Calculated properties

* CSi3 (Pmmn): HSE06 lowest q = 0 optical phonon frequency ν_opt (minus sign if imaginary) 150.8 cm^-1
* CaMg2Au2 (I4/mmm): PET-MAD-S 1.6 (machine-learned potential) (remark: without LO-TO splitting) ω_max(Γ) 302 cm^-1
* Mg2CdZnO4 (P4mm), -4.5% isotropic strain within the (001) plane: PBEsol mean atomic volume 10.8 A^3/atom
* TiGaSi (Cmcm), -1.2% isotropic strain within the (001) plane: r2SCAN lowest q = 0 optical phonon frequency ν_opt (minus sign if imaginary) 111.6 cm^-1